| compound | system | method | remark | result |
|---|---|---|---|---|
| vacuum-separated ZrO2 (100) slab containing 7 cation planes and constructed from the antipolar orthorhombic structure (space group Pbca) | clean slab, indexed to a 10.1 × 5.3 × 5.1 Å bulk cell | r2SCAN+rVV10 | not checked against measurements; the k-mesh can miss a band edge | ionisation energy (face with the higher vacuum level) 7.39 eV; ionisation energy (face with the lower vacuum level) 7.28 eV; electron affinity (face with the higher vacuum level) 3.57 eV; electron affinity (face with the lower vacuum level) 3.47 eV; calculated band gap (counting any surface states) 3.81 eV |
| M-phase (P21/c) HfO2 (001) film with 6 layers of metal ions and vacuum on both sides | HCl coverage of 2 per 26 Å² on each side | one-shot HSE06 on r2SCAN+rVV10 orbitals and geometries | this method missed its lab check; sensitive to the arrangement of H; the k-mesh can miss a band edge | ionisation energy (from the bulk band edge, mean of both faces) 9.69 eV |